DFT results

At the r2SCAN+rVV10 level, the reaction C8H11O2Si* + H2 → C8H12O2Si + H* at a full inhibitor layer of trimethoxy(phenyl)silane (bound by SiPh(OMe)3 + H* → SiC8H11O2* + CH4O; 2.1 per nm²) on a-SiO2 slab with 4.1 surface OH per nm² (1.45 nm² surface unit cell) (remark: this method missed its lab check on layers' densities and losses; one patch of a glass that a learned potential made; the slab has a lower form) shows an energy barrier with respect to the adsorbed state of 2.57 eV, an apparent barrier (transition state vs. separated reactants) of 2.54 eV, an E(adsorbed products) − E(separated reactants) of 1.12 eV, an E(separated products) − E(separated reactants) of 1.88 eV and a ΔE_des (gaseous product) of 0.76 eV.